Simulation summary

| formula | space group | case | method | atomic volume [Å^3/atom] |
|---|---|---|---|---|
| SnGeSi4N8 | Pm | +0.5% biaxial strain in the (001) plane | GFN1-xTB (tight binding) | 11.9 |
| ScCo4Si | P-6m2 | (0001) plane strained biaxially by -1.2% | PET-OMat-S (machine-learned potential) | 12.7 |